First-principles data

Formula & Symmetry & Method & Result \\
\hline
Ca$_6$Ag$_3$Zn & P2$_1$/m, monoclinic & r2SCAN meta-GGA & volume per atom 30.5 Å³/atom \\
BaYNi$_2$P$_2$ & P$\bar{3}$m1, trigonal & r2SCAN meta-GGA & reflectivity for light of wavelength 450 nm 30 %; reflectivity for light of wavelength 550 nm 35 %; reflectivity for light of wavelength 633 nm 52 %; reflectivity for light of wavelength 650 nm 53 % \\